With MACE-MPA-0 (machine-learned potential), we obtain for the neutral indium vacancy in Hf3Ti2In3 (space group P63/mcm, #193) (32-atom cell, chemical potentials of the pure elements) a formation enthalpy of 2.41 eV.
With GGA-PBEsol, we obtain for a neutral zirconium-on-scandium antisite defect (5-fold site) in Sc3ZrSb2 (space group P-4m2, #115) (cell size N_atoms = 24) an average DOS within approximately ±0.4 eV of the Fermi level of 0.857 states/eV per atom.
Calculations on the (010) face of Al2Si2O7 (space group P21/c, #14) (d_slab = 4.7 Å) with r²SCAN yield an ionization energy of 7.74 eV.
With HSE12s, we obtain for a sheet of PdGeSe4 (space group P2/m) (2 layers) an ionization energy of 6.15 eV.
With mBEEF, we obtain for the neutral zinc vacancy in ZnGaBi (space group F-43m, #216) (24-atom cell, chemical potentials of the pure elements) (remark: doubtful: it includes the strain energy of another functional's geometry) a formation enthalpy of 0.21 eV.
With r²SCAN, we obtain for the (11-20) face of RhNiSi4 (space group R-3m, #166) (d_slab = 7.8 Å) a WF of 5.00 eV.
Calculations on a neutral native aluminum interstitial in LaGa3Al (space group I4mm, #107) (cell size N_atoms = 25) with HSE yield an average DOS within approximately ±0.4 eV of the Fermi level of 0.364 states/eV per atom.
With r²SCAN, we obtain for the (001) face of TaV2Ge6 (space group C222, #21) (d_slab = 13.2 Å) a WF of 4.48 eV.
With GGA-PBEsol, we obtain for CrMnRuAs (space group F-43m, #216) (remark: doubtful: a reported test of magnetic order or of stability may not show what is said of it) a magnetic moment of 0.50 μB per atom.
With HSEsol, we obtain for the (10-10) face of Mg2Ni3As (space group P63/mmc, #194) (d_slab = 8.6 Å) an average DOS within approximately ±0.2 eV of the Fermi level of 0.300 states/eV per atom.
Calculations on the neutral phosphorus vacancy in HfV2P (space group Cmcm, #63) (24-atom cell, chemical potentials of the pure elements) with GGA-PBEsol yield a formation enthalpy of 5.62 eV.
With GGA-PBEsol, we obtain for Hf6Ta4AlGaC4 (space group Cm) a mean atomic volume of 15.7 Å³/atom.
With SevenNet-l3i5 (machine-learned potential), we obtain for CsNaHgF6 (space group P312, #149) a formation energy from the elements of -1.85 eV/atom.
Calculations on a neutral Cu interstitial in CuAsSe (space group Pnma) (24-atom cell) with HLE17 yield an average DOS within approximately ±0.4 eV of the Fermi level of 0.137 states/eV per atom.
Calculations on a (110) film of Y5Te (thickness ≈ 13 Å) with HSE yield an average DOS within approximately ±0.2 eV of the Fermi level of 1.000 states/eV per atom.
With WC, we obtain for the (010) face of NbRuP (space group Pnma, #62) (d_slab = 7.4 Å) (remark: doubtful: it includes the strain energy of another functional's geometry) a surface formation energy of 2.97 J/m².
With vdW-DF3-opt1, we obtain for TiIrCuAl (space group F-43m, #216) an average DOS within approximately ±0.4 eV of the Fermi level of 0.656 states/eV per atom.
Calculations on the (100) face of GaAlNAs (space group Pmn21, #31) (d_slab = 6.9 Å) with HSE yield an electron affinity (EA) of 3.49 eV.
Calculations on the (010) face of IrCoNiAl3 (space group Amm2, #38) (d_slab = 4.1 Å) with GGA-PBEsol yield a surface formation energy of 2.15 J/m².
Calculations on ScZrS3 (space group P-6c2, #188) with mBEEF yield a mean atomic volume of 22.3 Å³/atom.
With r²SCAN, we obtain for a substitutional hafnium impurity at the zirconium site (4-fold site) in Zr4GaC2 (space group Cmcm, #63) (substitution level 1/24) a substitution energy E_sub of 0.13 eV.
Calculations on the (10-10) face of Sr6RhGa2 (space group P-62m, #189) (d_slab = 22.9 Å) with r²SCAN yield an average DOS within approximately ±0.2 eV of the Fermi level of 0.688 states/eV per atom.
Calculations on MoRuGe2 (space group P21, #4) with HSE yield a calculated band gap Eg of 0.00 eV.
Calculations on the (001) surface of CrBr2 (space group P42/mnm) (3.7 Å film) with HSE yield a calculated band gap Eg of 2.57 eV.